First-principles data

AlHBr₂(ads) → AlHBr(ads) + Br(ads) on Al-terminated γ-TiAl(110)
functional: harmonic transition-state theory on RPBE//rev-vdW-DF2
log10 of the forward rate constant in s⁻¹ (200 °C): 9.2
log10 of the forward rate constant in s⁻¹ (300 °C): 9.8
log10 of the forward rate constant in s⁻¹ (400 °C): 10.2
log10 of the backward rate constant in s⁻¹ (300 °C, per site at unit coverages): 11.4
log10 of the reaction probability per collision from the gas (300 °C): 0.0

bare, distorted (100) surface of cubic TaN, F atom (bonded to Ta of the surface) of reacted HF (split into F (on Ta) and H (on Ta)), coverage 0.65 × 10¹⁴ cm⁻²
functional: r2SCAN ΔSCF on r2SCAN+rVV10 geometries
remark: not checked against measurements; the thin slab distorts; the surface is metastable, as it has a lower form; the slab is probably too thin, so it may be 0.4 eV off; other products may be lower
core-level F 1s binding-energy shift (relative to F bonded to H in gaseous HF, after adding the adsorbate-free surface's work function): -6.74 eV
initial-state part of the F 1s shift (relative to F bonded to H in gaseous HF, after adding the adsorbate-free surface's work function): -1.76 eV
final-state (screening) part of the F 1s shift (relative to F bonded to H in gaseous HF, after adding the adsorbate-free surface's work function): -4.98 eV

amorphous Al2O3 with 7.2 OH per nm², reaction O-H* + Ru(EtCp)2 → O-Ru(EtCp)* + EtCpH (Ru(EtCp)2 = bis(ethylcyclopentadienyl)ruthenium) at a full inhibitor layer of butylphosphonic acid (bound by BuPO3H2 + OH* → PC4H10O3* + H2O; 5.4 per nm²), 1.11 nm² cell, gas at 10 Pa
functional: transition-state theory on HSE06-D3(BJ)//r2SCAN+rVV10
remark: not checked against measurements; from a constrained structure, not a true saddle; one patch of a glass that a learned potential made; the final products' energy is unknown; the reference layer relaxed to a lower form; the slab has a lower form; with estimated vibrations
log10 of the net rate per site in s⁻¹, ignoring competing reactions (150 °C): -147.6
log10 of the net rate per site in s⁻¹, ignoring competing reactions (250 °C): -119.9
log10 of the net rate per site in s⁻¹, ignoring competing reactions (350 °C): -101.0

pair of neutral H and As atoms in vacuum, collision: head-on, energy: CM frame, electronic state: lowest found
functional: scalar-relativistic ωB97M-V
remark: not checked against measurements
distance of closest approach (at 1000 eV): 0.1667 Å
distance of closest approach (at 3000 eV): 0.0858 Å